Computed values

amorphous InGaZnO4 of low density (4.75 g/cm³), Ga atom (bonded to 4 O at 1.82 to 1.84 Å), defect-free, quenched sample 3 / r2SCAN with semicore states (remark: such values missed their lab check; a learned potential made the glass) / nuclear quadrupole coupling constant C_Q of ⁷¹Ga: -10.3 MHz